Calculated properties

We ran DFT-r2SCAN on intergranular diffusion of sulfur along the Σ3(112)[1-10] symmetrical tilt boundary of bcc molybdenum (remark: this method missed its lab check) and found that its migration barrier of the S interstitial or interstitialcy (along [1-10]) is 1.37 eV and its migration barrier of the S interstitial or interstitialcy (along [11-1]) is 1.45 eV.